r2SCAN run on Ag2HgSeI2 in Cmc21 finished: mass per unit volume = 6.264 g/cc, average nearest-neighbor distance = 2.668 angstrom, length of lattice vector a = 14.18 angstrom, b-axis length = 7.631 angstrom, c-axis length = 7.340 angstrom, mean Se–neighbor distance (4 nearest neighbors) = 2.600 angstrom
r2SCAN run on Mg3Pd2Ag3(10-10) surface in #189, 12.6 Å thick finished: γ_surf = 1.3 J m⁻²
PET-OMat-S (machine-learned potential) run on Nb4WC2N3 in #187, neutral niobium-on-tungsten antisite defect (Nb_W), 40-atom host supercell, chemical potentials taken from the elemental phases finished: E_form = -1.6 eV
PBEsol+DMFT run on MnCu4ZnAl2 in #123, neutral manganese-on-aluminum antisite defect (Mn_Al) (next to 8 Cu and 4 Zn), 32 atoms per supercell finished: maximum dynamically screened moment of a d shell in the paramagnetic state = 3.296 μB, largest instantaneous d-electron local moment = 3.456 μB